Simulation summary

Ag1 Bi1 In2 Sn1 (P3m1, No. 156) was studied in MACE-MPA-0 (machine-learned potential), where its stiffness matrix element C44 equals 15.04 GPa, its Voigt-Reuss-Hill Poisson ratio ν<sub>VRH</sub> equals 0.407, its aggregate compressional wave velocity V<sub>P</sub> equals 2.561 km s⁻¹, its polycrystalline shear wave velocity equals 1.014 km s⁻¹ and its Debye characteristic temperature from elastic data equals 111.7 K. Within r2SCAN+SOC, Ir1 Sr1 Zn2 (R3m, No. 160) is found to have an average DOS within approximately ±0.2 eV of the Fermi level of 0.508 states/eV per atom and a ⟨v<sub>F</sub>⟩ of 4.189 10⁵ m/s. Within HSE06, Cu3 Mg2 Sb1 (R-3m, No. 166) is found to have a calculated band gap of 0.00 eV. O4 Pt1 Ru1 (Cmmm, No. 65) was studied in SevenNet-0 (machine-learned potential) (remark: without LO-TO splitting), where its top zone-centre optical mode equals 647 cm^-1. Au1 Ca2 N1 Rh1 (P4/mmm, No. 123) was studied in PBEsol, where its frequency of the lowest Γ-point optical mode (negative values denote imaginary frequencies) equals 35.25 cm^-1, its phonon-limited basal-plane resistivity at 300 K equals 24.36 uOhm cm, its phonon-limited electrical resistivity ρ<sub>c</sub> at 300 K equals 3.067 uOhm cm, its λ<sub>ep</sub> equals 0.187 and its electron mean free path (EMFP) at 300 K equals 18.70 nm. C2 Si1 Zr1 (P3m1, No. 156) was studied in LDA, where its electron effective mass m* equals 0.24 m₀. Ag1 Rh1 Te4 (P2/m, No. 10) was studied in PBEsol+DMFT, where its largest persistent d-electron local moment in the paramagnet equals 0.047 μB, its maximum instantaneous local moment of a d shell equals 1.149 μB and its quasiparticle mass enhancement equals 1.018. Br6 Ge1 Sr1 (Fm-3m, No. 225) was studied in HSE06, where its formation enthalpy equals -1.04 eV/atom. Lu2 Pd2 Si1 (Immm, No. 71) was studied in PBEsol (remark: without LO-TO splitting), where its top zone-centre optical mode equals 339 cm^-1. Sn1 V2 (I4/mmm, No. 139) was studied in PBEsol, where its phonon-limited basal-plane resistivity at 300 K equals 20.66 uOhm cm, its phonon-limited electrical resistivity ρ<sub>c</sub> at 300 K equals 25.13 uOhm cm, its λ<sub>ep</sub> equals 0.324 and its electron mean free path (EMFP) at 300 K equals 6.533 nm. Within PET-OMat-S+D3(BJ) (machine-learned potential), CaAl2Se4 (I422) is found to have a stiffness matrix element C44 of 26.68 GPa, a Voigt-Reuss-Hill Poisson ratio ν<sub>VRH</sub> of 0.249, an aggregate compressional wave velocity V<sub>P</sub> of 4.118 km s⁻¹, a polycrystalline shear wave velocity of 2.380 km s⁻¹ and a Debye characteristic temperature from elastic data of 271.7 K. Within r2SCAN+D3(BJ), Be1 S1 (P-3m1, No. 164) is found to have a volume of 15.6 Å³ per atom. TiMoSiC3 (P3m1) was studied in r2SCAN (remark: without LO-TO splitting), where its top zone-centre optical mode equals 773 cm^-1. Within r2SCAN, Cu2O (Pn-3m) (+1.5% biaxial strain in the (111) plane) is found to have a calculated min. direct gap of 0.738 eV. In experiments on unstrained Cu2O (cuprite, Pn-3m), the band gap is 2.1 eV. Al5 Cu3 (Fmm2, No. 42) was studied in HSE06, where its calculated band gap equals 0.00 eV. Pb1 Se2 Sr4 Te3 (Cm, No. 8) was studied in SevenNet-l3i5 (machine-learned potential), where its shear modulus (VRH average) equals 16.23 GPa, its Young's modulus (Voigt–Reuss–Hill average) equals 41.71 GPa, its largest normal-mode wavenumber at the simulation cell's Brillouin-zone center equals 125.2 cm^-1, its mixing energy relative to Sr<sub>4</sub>PbSe<sub>5</sub> and Sr<sub>4</sub>PbTe<sub>5</sub> in the I4/m structure equals 15.63 meV per atom, its Voigt-Reuss-Hill Poisson ratio ν<sub>VRH</sub> equals 0.285 and its aggregate compressional wave velocity V<sub>P</sub> equals 3.228 km s⁻¹.